Calculated properties

When a surface O atom (bonded to 3 Al, and to Sn of the adsorbate; 0.1 Å below the adsorbate-free surface's top heavy atom; one of 3 alike) beside reacted SnCl4 (split into Cl3Sn (on Al and O) and Cl (on Al)) on bare (0001) surface of α-Al2O3 (θ = 0.73 nm⁻²) is calculated with r2SCAN+rVV10 (remark: other products may be lower), the shortest O-Al bond distance is 1.80 Å, the maximum O–Al bond length is 2.13 Å and the surface–adsorbate O–Sn bond length is 2.06 Å.